First-principles data

Crystal  Space group  System  Functional  Distance between titanium and its closest atom in the bulk, charge 0 [Å]  Löwdin charge of Ti in the bulk, charge state 0 [e]  Defect-induced volume change upon relaxation in the bulk, charge 0 [Å³]
silicon carbide (SiC)  P63mc  Ti on Si's site at the Si core of the basal 90° Shockley partial, 4H polytype, Burgers vector 1/3⟨1-100⟩, line along ⟨11-20⟩, glide plane (0001), core structure: glide set, with the double-period reconstruction, one defect per 12.3 Å of line  DFT (r2SCAN)  2  1.18  5.3